First-principles data

According to r²SCAN with HSE06 band edges, VB<sub>2</sub> on 6H-SiC(0001) (remark: this method failed its lab check) has an E<sub>c</sub> − E<sub>F</sub> at the interface of 0.09 eV and an E<sub>F</sub> − E<sub>v</sub> at the interface of 2.82 eV.
At the r²SCAN with HSE06 band edges level, TiB on ZnTe(001) (remark: this method failed its lab check) shows an E<sub>c</sub> − E<sub>F</sub> at the interface of 1.64 eV and an E<sub>F</sub> − E<sub>v</sub> at the interface of 0.32 eV.
At the r²SCAN with hybrid band edges level, amorphous Ta<sub>0.7</sub>Hf<sub>0.3</sub>O<sub>2.35</sub> on a 4H-SiC substrate (remark: a learned potential made the glass; this method failed a lab check: barrier for electrons) shows a conduction-edge offset (Ta<sub>0.7</sub>Hf<sub>0.3</sub>O<sub>2.35</sub> relative to 4H-SiC) of 0.513 eV.
According to r²SCAN+rVV10 with HSE06 band edges, the Gd<sub>2</sub>BiO<sub>2</sub>(001) (I4/mmm)/RuSi(110) (P2<sub>1</sub>3) interface (remark: this method failed a lab check: a barrier's change between two metals on one substrate; 4f levels left out) has an E<sub>c</sub> − E<sub>F</sub> at the interface of 0.45 eV and an E<sub>F</sub> − E<sub>v</sub> at the interface of 0.24 eV.
According to r²SCAN+rVV10 with HSE06 band edges, the Cu(001)/ZrO2-terminated cubic perovskite-structured BaZrO<sub>3</sub>(001) interface has an E<sub>c</sub> − E<sub>F</sub> at the interface of 1.43 eV.
At the r²SCAN with HSE06 band edges level, MgY on 6H-SiC(0001) (remark: this method failed its lab check) shows an E<sub>c</sub> − E<sub>F</sub> at the interface of 0.78 eV and an E<sub>F</sub> − E<sub>v</sub> at the interface of 2.13 eV.
According to HSE06, the TiC(111) contact on 4H-SiC(000-1) (remark: the cell has a built-in field; an idealized interface; the same calculation in r2SCAN failed its lab check on Si and Ge) has an n-type Schottky barrier height of 0.42 eV and a Schottky barrier height for holes of 2.72 eV.
At the r²SCAN with HSE06 band edges level, RuO2 on GaN(0001) (remark: this method failed its lab check) shows an E<sub>c</sub> − E<sub>F</sub> at the interface of 0.99 eV and an E<sub>F</sub> − E<sub>v</sub> at the interface of 2.16 eV.
According to r²SCAN with HSE06 band edges, Ni<sub>5</sub>Ga<sub>3</sub> on InGaAs<sub>2</sub>(001) (remark: this method failed its lab check) has an E<sub>c</sub> − E<sub>F</sub> at the interface of 0.01 eV and an E<sub>F</sub> − E<sub>v</sub> at the interface of 0.51 eV.
At the r²SCAN with HSE06 band edges level, Ta<sub>3</sub>Au on N-terminated diamond(111) (remark: this method failed its lab check) shows an E<sub>c</sub> − E<sub>F</sub> at the interface of 0.51 eV and an E<sub>F</sub> − E<sub>v</sub> at the interface of 4.79 eV.
According to HSE06, interfacial carbon impurity on silicon lattice sites, epitaxial CoSi<sub>2</sub>(111) on Si(111), type A (1.95×10¹⁴ per cm²) (remark: another sort of site lies lower; a lone dopant may differ; an idealized interface; the same calculation in r2SCAN failed its lab check) has an n-type Schottky barrier height of 0.30 eV and a Schottky barrier height for holes of 0.86 eV.
At the r²SCAN with hybrid band edges level, amorphous TaYO<sub>4</sub> on a SiGe<sub>3</sub> substrate (remark: a learned potential made the glass; this method failed its lab check) shows a conduction-edge offset (TaYO<sub>4</sub> relative to SiGe<sub>3</sub>) of 1.85 eV and a valence-edge offset (hole barrier) of 3.262 eV.
At the r²SCAN+rVV10 with HSE06 band edges level, the V<sub>8</sub>N(100) (P4<sub>2</sub>/mnm)/Ba<sub>2</sub>ZrO<sub>4</sub>(001) (I4/mmm) interface (remark: this method failed a lab check: a barrier's change between two metals on one substrate) shows an E<sub>c</sub> − E<sub>F</sub> at the interface of 0.24 eV and an E<sub>F</sub> − E<sub>v</sub> at the interface of 4.37 eV.
At the r²SCAN+rVV10 with HSE06 band edges level, I4/mcm TiSb2(110) on I-42d CuAlTe2(001) (remark: this method failed a lab check: a barrier's change between two metals on one substrate) shows an E<sub>c</sub> − E<sub>F</sub> at the interface of 1.35 eV and an E<sub>F</sub> − E<sub>v</sub> at the interface of 0.77 eV.
At the r²SCAN with HSE06 band edges level, IrO<sub>2</sub> on GaN(0001) (remark: this method failed its lab check) shows an E<sub>c</sub> − E<sub>F</sub> at the interface of 2.79 eV and an E<sub>F</sub> − E<sub>v</sub> at the interface of 0.37 eV.
According to r²SCAN with hybrid band edges, after melting in r²SCAN, amorphous Y<sub>0.9</sub>Al<sub>0.1</sub>O<sub>1.5</sub> on a GaAs substrate (remark: this method failed its lab check) has a conduction-edge offset (Y<sub>0.9</sub>Al<sub>0.1</sub>O<sub>1.5</sub> relative to GaAs) of 1.904 eV and a valence-edge offset (hole barrier) of 2.707 eV.